{"formula": "brookite TiO2", "xc": "GLLB-SC", "calculated bandgap energy [eV]": 4.37, "expt.": "band gap = 3.2 eV (brookite)"}
{"formula": "Lu2Pt2In", "sg": "P4/mbm", "xc": "SevenNet-0 (machine-learned potential)", "elastic stiffness constant C44 [GPa]": 32.03, "isotropic Poisson ratio (VRH)": 0.383, "polycrystalline P-wave velocity [km s⁻¹]": 3.271, "polycrystalline shear wave velocity [km s⁻¹]": 1.424, "elastic-constant Debye temperature TD [K]": 172.7}
{"formula": "Sb10Te3", "sg": "R-3m", "xc": "r²SCAN+D3(BJ)", "DOS near EF (about ±0.4 eV) [states/eV per atom]": 0.182}
{"formula": "Mg3Pt2Al4", "sg": "C2/m", "xc": "BEEF-vdW", "volume per atom [A^3/atom]": 17.3}
{"formula": "W2Ir6SiGe3", "sg": "I4mm", "xc": "r²SCAN", "volume per atom [A^3/atom]": 14.4}
{"formula": "Sc5In4Ge", "sg": "P4/mmm", "case": "+3% biaxial strain in the (110) plane", "xc": "LDA", "DOS near EF (about ±0.2 eV) [states/eV per atom]": 1.147}
{"formula": "A15 Cr3Rh", "case": "+1% biaxial strain in the (001) plane, other dimensions held", "xc": "HSE06", "calculated bandgap energy [eV]": 0.00, "expt.": "unstrained Cr3Rh (A15, Pm-3n): band gap = 0 eV (a metal, no gap)"}
{"formula": "Ta3Nb4Co6", "sg": "R-3m", "xc": "MACE-MPA-0 (machine-learned potential)", "formation energy from the elements [eV/atom]": -0.24}